DFT results

At the LAK on r2SCAN geometries level, an O atom (bonded to 2 In and 1 Ga; 3.15 Å from the defect) at interstitial H (charge -1; as H on metal; nearest metals In at 1.7 Å, Zn at 2.8 Å, Ga at 3.6 Å and Ga at 3.8 Å) in low-density amorphous InGaZnO4 (4.75 g/cm³) (remark: such values missed their lab check; a learned potential made the glass; usually not the lowest form at this charge) shows a quadrupole coupling C_Q of ¹⁷O of 4.89 MHz.